| Crystal | Space group | Case | Theory | Theoretical gap between filled and empty levels [eV] |
|---|---|---|---|---|
| In3GaTe2Se2 | P3m1, no. 156 | silicon dopant on an indium site (next to 1 Ga and 3 Te), 16.7% Si-doped | PBE+D4 | 0.000 |
| Sb2Te3 (antimony(III) telluride) | Pnma, no. 62 | neutral tellurium vacancy (site 2 of 3), supercell size: 40 atoms | PBE+D3(BJ) | 0.046 |